First-principles data

Task: estimate the a mean-field microkinetic model on r2SCAN+rVV10//rev-vdW-DF2 (worse than guessing on published processes) result for thermal ALD CoSi (substrate: CoSi(100), termination: Co/Si, pulse order: Co(iPr-dad)2, SiH2I2) (doses: 10 Pa for 2 s then 100 Pa for 10 s, with 5 s purges, iPr-dad: 1,4-diisopropyl-1,4-diazabutadiene) (remark: this model missed its lab check; growth from the precursor alone may be false; the model has no sink for the precursor's carbon, so any that stays limits growth; some by-products' volatility is assumed; the slab's lower magnetic state isn't used; no growth of CoSi, with solid Si3N4 favoured; that may be false, as this functional puts deposition too far uphill).
Answer: net Co gain per ALD cycle at a substrate temperature of 100 °C 0.00 atoms/nm², net Si gain per ALD cycle at a substrate temperature of 100 °C 0.00 atoms/nm², net Co gain per ALD cycle at a substrate temperature of 200 °C 0.00 atoms/nm² and net Si gain per ALD cycle at a substrate temperature of 200 °C 0.00 atoms/nm²